First-principles data

| compound | space group | system | functional | remark | absorption onset (α = 1 μm⁻¹) [eV] |
|---|---|---|---|---|---|
| SrCdO2 | P63mc | - | r2SCAN with independent particles and r2SCAN's gap, where absorption reaches 1 per μm | by direct transitions alone, 0.07 eV above the indirect gap | 1.73 |
| SnSbSe2Cl | R3m | - | r2SCAN+rVV10 with independent particles and HSE06's gap, where absorption reaches 1 per μm | by direct transitions alone, 0.03 eV above the indirect gap | 1.20 |
| Cs2Sr(N3)4 | Cmcm | - | r2SCAN with independent particles and HSE06's gap, where absorption reaches 1 per μm | - | 5.33 |
| Sb8O11 | Imm2 | - | r2SCAN with independent particles and HSE06's gap, where absorption reaches 1 per μm | by direct transitions alone, 0.13 eV above the indirect gap | 2.77 |
| Li2GeTe2 | Pmn21 | gap: HSE06, wavelength: 1550, thickness: 500 | r2SCAN+rVV10 with independent particles and HSE06's gap, where absorption reaches 1 per μm | by direct transitions alone, 0.05 eV above the indirect gap | 1.27 |
| InGa3Se3S | P3m1 | - | r2SCAN with independent particles and vdW-DF-cx's gap, where absorption reaches 1 per μm | - | 1.34 |
| Na2TiO3 | P21/c | gap: G0W0, wavelength: 278, thickness: 500 | r2SCAN+rVV10 with independent particles and G0W0's gap, where absorption reaches 1 per μm | - | 6.43 |
| IrReAs2Te2 | P21 | gap: HSE06, wavelength: 589, thickness: 500 | r2SCAN+rVV10 with independent particles and HSE06's gap, where absorption reaches 1 per μm | by direct transitions alone, 0.33 eV above the indirect gap | 1.27 |
| 3R-InSe | - | - | r2SCAN with independent particles and rev-vdW-DF2's gap, where absorption reaches 1 per μm | - | 0.80 |
| KNbO2 | P63/mmc | gap: HSE06, wavelength: 589, thickness: 500 | r2SCAN with independent particles and HSE06's gap, where absorption reaches 1 per μm | by direct transitions alone, 0.43 eV above the indirect gap | 2.27 |
| NbTeI | R3m | gap: G0W0, wavelength: 1064, thickness: 500 | r2SCAN+rVV10 with independent particles and G0W0's gap, where absorption reaches 1 per μm | by direct transitions alone, 0.04 eV above the indirect gap | 0.85 |
| InGaS2 | P21/m | - | r2SCAN+rVV10 with independent particles and r2SCAN+rVV10's gap, where absorption reaches 1 per μm | - | 1.76 |